Simulation summary

Task: estimate the GGA-PBE result for LaNi2Sn2 (I4/mmm).
Answer: density ρ 7.728 g/cc, average nearest-neighbor distance 2.717 Å, cell length a 4.500 Å, lattice parameter c 10.48 Å and average Sn-site bond length (5 nearest neighbors) 2.609 Å
Experiment gives it a = 4.461, c = 10.19 Å (CeAl2Ga2 type).

Q: What does DFT-LDA give for Ga2AlAs3 (P3m1)?
A: The volume is 22.2 Å^3/atom.